Computed values

According to r2SCAN+U, AgCrF₆ (P1̄) has an average Bader volume of Ag of 15.2 Å3, an average Bader volume of Cr of 6.3 Å3 and an average Bader volume of F of 13.6 Å3.

According to DFT (r2SCAN), CrCoP2 (Pmn21) has a magnitude of e²qQ/h at the Co site of 4.09 MHz and a highest ν_NQR(Co) of 0.828 MHz.

At the DFT (r2SCAN) level, Sc4FeAu3 (P4/mmm) shows a spectral width of the hyperbolic regime of 0.00 eV and a mean imaginary dielectric constant ε₂ due to interband transitions at wavelengths of 800 to 2500 nm of 22.

At the DFT (r2SCAN) level, MgAl₃ (Pm3̄m) shows a G of 43.4 GPa, an E of 109 GPa, a Poisson's ratio ν of 0.26, a calculated density of 2.53 g/cm^3, a bulk modulus of 75.0 GPa and a universal elastic anisotropy (A_U) of 0.10.

At the r2SCAN + SOC level, AgMgPt₂O₆ (Cmmm) shows an orbital magnetic moment of silver with spins along c of 0.064 μ_B and an orbital moment μ_L of Ag for spins parallel to the a axis of 0.018 μ_B.

According to DFT (r2SCAN), LaTiRh₂Al (I4̄m2) has a G of 10.1 GPa, an E of 29.5 GPa, a Poisson's ratio ν of 0.46, a calculated density of 7.23 g/cm^3, a bulk modulus of 117 GPa and a universal elastic anisotropy (A_U) of 12.

At the DFT (r2SCAN) level, Sc₄RhPd₂In (R3̄m) shows an interband contribution to ε_2 at 0.5 eV of 110, an interband contribution to ε_2 at 0.75 eV of 52, an interband contribution to ε_2 at 1 eV of 25, an interband contribution to ε_2 at 1.25 eV of 14, an interband contribution to ε_2 at 1.5 eV of 9.4 and an interband contribution to ε_2 at 2 eV of 8.9.

At the DFT (r2SCAN) level, SrSbAsO₆ (P312) shows a heat of formation of -1.99 eV per atom.

At the DFT (r2SCAN) level, FePt₅Cu₄ (P4/mmm) shows a DOS(E_F) (with SOC) of 0.62 per eV per atom and a binding energy per atom relative to free atoms (SOC included) of 4.79 eV per atom.

At the DFT (r2SCAN) level, Zr₅AlSb₂ (I4/mcm) shows a D(E_F) of 0.53 per eV per atom.

According to r2SCAN shifted to the HSE06 gap, Li₄(O₂)₉ (P2₁/c) has a 589 nm refractive index along an indicatrix axis inclined at 53° to a of 0.49, a refractive index (589 nm, 32° from c) of 0.72 and a refractive index n along [010] at λ = 589 nm of 0.76.

According to DFT (r2SCAN), ordered Rb₀.₅Li₀.₅F (C2/c) has a ratio of bulk to shear moduli (K/G) of 2.19, a speed of longitudinal sound waves of 4.05 km/s, a shear wave velocity of 2.16 km/s, an average speed of sound of 2.41 km/s, a T_D of 287 K and a glass limit of κ_lat of 0.75 W/(m·K).

According to DFT (r2SCAN), Ba₂PdZn₂ (C2/m) has an unscreened Drude plasma energy of 2.87 eV, a minimum Drude plasma frequency over polarization directions of 2.56 eV, an energy of the lowest plasmon mode of 7.06 eV, a localised surface plasmon Q factor (−ε_1/ε_2) for 633 nm light of 0.82, a fraction of incident sunlight absorbed by an opaque specimen of 39 % and a visible light transmission (VLT) through a 10 nm film of 43 %.

According to r2SCAN + SOC, MgB₂O(OH)₆ (P4₂/n) has a spin splitting of the valence band of 0.00 meV, a spin-splitting coefficient α_VB of 0.00 eV Å, a spin splitting Δ_CB of 0.00 meV and a spin-splitting parameter α of the conduction band of 0.00 eV Å.

According to DFT (r2SCAN), Sr₂YS₃ (P3̄m1) has a volume per atom of 24.9 Å³/atom.

According to r2SCAN+U, Na3FeSiO4(BO3) (P21/m) has a maximum integrated spin magnetization within an atomic sphere of 3.58 μ_B.